{"compound": "TaScMn2O6", "space_group": "P21/c", "method": "r2SCAN+U", "net magnetic moment μ [μB per atom]": 0.0}
{"compound": "Tl3InU2Se6", "space_group": "C2/m", "method": "r2SCAN+rVV10", "net magnetic moment μ [μB per atom]": 0.0}
{"compound": "NbMnSi", "space_group": "Pnma", "method": "r2SCAN meta-GGA", "net magnetic moment μ [μB per atom]": 0.7}
{"compound": "UY2K2Te6", "space_group": "C2/m", "method": "r2SCAN+rVV10", "net magnetic moment μ [μB per atom]": 0.0}